First-principles data

Crystal  System  Method  Remark  Result
ferroelectric orthorhombic hafnium oxide  interstitial Cu (Cu_i) diffusion, path: the lowest for long-range travel along one line, charge +1  DFT (PBEsol)  not checked against measurements  diffusion barrier 1.10 eV; volume of migration, defined as +∂Em/∂p 2.4 Å³; strain derivative of the migration barrier for biaxial strain in the (001) plane (tensile positive) -71 meV/%; strain sensitivity of the diffusion (migration) barrier, ∂Em/∂ε, uniaxial stress along [100], tension positive -58 meV/%
amorphous SiO2 with 4.1 OH per nm²  reaction O-H* + Ru(EtCp)(dmpd) → O-Ru(EtCp)* + Hdmpd (Ru(EtCp)(dmpd) = (2,4-dimethylpentadienyl)(ethylcyclopentadienyl)ruthenium) at a full inhibitor layer of butylphosphonic acid (bound by BuPO3H2 + OH* → PC4H10O3* + H2O; 3.4 per nm²), less one molecule per cell,, 1.45 nm² cell, gas at 10 Pa  transition-state theory on r²SCAN+rVV10  not checked against measurements; an unconfirmed saddle; one patch of a glass that a learned potential made; the slab has a lower form; with estimated vibrations  log10 of the net rate per site in s⁻¹ at 150 °C, ignoring competing reactions -11.8; log10 of the net rate per site in s⁻¹ at 250 °C, ignoring competing reactions -9.9; log10 of the net rate per site in s⁻¹ at 350 °C, ignoring competing reactions -8.5
InGaZnO4 (amorphous, quench rate = 3 K/ps)  Ga atom (bonded to 4 O; 3.36 Å from the defect) at an O vacancy holding two H (charge +2; as one H on metal and a hydroxyl; the missing O was bonded to 1 In, 1 Ga and 1 Zn; nearest metals In at 2.0 Å, Ga at 2.0 Å, Zn at 2.5 Å, Zn at 2.9 Å and Ga at 2.9 Å)  r2SCAN meta-GGA  not checked against measurements; a learned potential made the glass; without the cell's charged background, about 0.2 eV higher per unit of positive charge; with the core hole its sign may differ  initial-state Ga 1s core-level shift (CLS) from the mean Ga binding energy in the defect-free film -0.05 eV; Ga 1s binding energy shift in the initial-state approximation, relative to the same atom without the defect 0.26 eV
3-hexyne adsorbed on Ru(0001), with a full layer of H in fcc hollows  associative (non-dissociative) adsorption at 0.99 nm⁻²  vdW-DF2  not checked against measurements; at best metastable, as a reacted form is lower in r2SCAN+rVV10; a bond of the surface opens  adsorption energy, negative when adsorption is favourable -0.61 eV